Computed values

Hg4CdTe5 (I-4m2, #119) by DFT (PBEsol) => lowest optical phonon at the zone centre (negative if imaginary) 18.95 cm⁻¹
Zr6Hf3N (Cmc21, #36) by SevenNet-0 (machine-learned potential) => lowest optical phonon at the zone centre (negative if imaginary) 33.31 cm⁻¹
ZnCd4Te5 (I-4, #82) by PET-OMAD-S (machine-learned potential) => lowest optical phonon at the zone centre (negative if imaginary) 42.80 cm⁻¹
VNa2KO4 (I-42m, #121) by PET-OMat-S+D3(BJ) (machine-learned potential) => lowest optical phonon at the zone centre (negative if imaginary) 125.6 cm⁻¹
Au3Hf2 (I4/mmm, #139) by PET-OMat-S (machine-learned potential) => lowest optical phonon at the zone centre (negative if imaginary) 29.60 cm⁻¹
CdPb4STe4 (R-3m, #166) by DFT (PBEsol) => lowest optical phonon at the zone centre (negative if imaginary) 32.01 cm⁻¹
TiCo2Al2 (I4mm) by DFT (PBEsol) => lowest optical phonon at the zone centre (negative if imaginary) 157.7 cm⁻¹
NiRh4 (I4/m, #87) by PET-OMat-S (machine-learned potential) => lowest optical phonon at the zone centre (negative if imaginary) 159.1 cm⁻¹